Computed values

| Formula | Case | Functional | Remark | gas permeation barrier, taken as the maximum insertion energy along the easiest path through the glass with respect to the free gas (median of 5 supercells) [eV] | Activation energy for diffusion, from the most stable site to the top of the easiest path through the glass (median of 5 cells) [eV] |
|---|---|---|---|---|---|
| low-density a-SiO2 | one H2 molecule | rev-vdW-DF2 on r2SCAN+rVV10 geometries | not checked against measurements; the glass is a bond-switching model; in some cells the top is approximate, as no saddle converged, or one of the path's saddles is unconfirmed, so the barrier may be too low | -0.03 | 0.09 |